Simulation summary

Calculations on the (11-20) Ni2Mo3O8 surface [P6_3mc] with r2SCAN+U yield a specific surface energy of 1.03 J/m2. With r2SCAN meta-GGA, we obtain for the (100) BaAl4O7 surface [C2/c] a specific surface energy of 1.27 J/m2. Calculations on Ba3PbCl8 [Pm] with r2SCAN meta-GGA yield an atomic volume of 29.0 Å³ per atom. With r2SCAN meta-GGA, we obtain for Dy2FeSi2 [C2/m] an incompressibility of 95 GPa. With r2SCAN meta-GGA, we obtain for Ag2AsSe3 [P-1] a ΔH_f of -0.11 eV per atom. With AFQMC on cohesion (against r2SCAN), we obtain for PbSb2O6-type SrSb2O6 [P-31m] an auxiliary-field quantum Monte Carlo correction to the cohesive energy of -0.04 eV per atom. With r2SCAN+U, we obtain for Ba2MnO4 [I4/mmm] a total magnetic moment per atom of 0.00 μB per atom. With r2SCAN+rVV10, we obtain for the (01-18) BaCaNI surface [R-3m] an E_vac − E_VBM of 3.56 eV. With r2SCAN meta-GGA, we obtain for Th5PSe4 [I4/mmm] a modulus of elasticity in shear of 35 GPa and an E of 94 GPa. With r2SCAN+rVV10, we obtain for BaPd2Sn [P6_3/mmc] a D_calc of 7.63 g/cc, a decomposition energy (negative if stable) of 25 meV atom⁻¹, an E_coh of 4.37 eV per atom and a D(E_F) of 0.57 per eV per atom. With r2SCAN+rVV10, we obtain for the (001) surface of Bi2S6O21 [P-1] an E_vac − E_VBM of 9.29 eV. Calculations on SrBeF4 [P2_1/c] with HSE06 hybrid DFT yield a computed E_g of 10.08 eV. With r2SCAN meta-GGA, we obtain for the (2-10) Li6Sn2O7 surface [P-1] a specific surface energy of 0.81 J/m2. Calculations on the (110) Nb3Zn3N surface [Fd-3m] with r2SCAN meta-GGA yield a specific surface energy of 2.28 J/m2. With HSE06 hybrid DFT, we obtain for SrAlSi5O2N7 [P1] a computed minimum direct band gap of 5.21 eV. With HSE06 hybrid DFT, we obtain for CsTa(PO4)2 [C2/m] a computed E_g of 5.12 eV.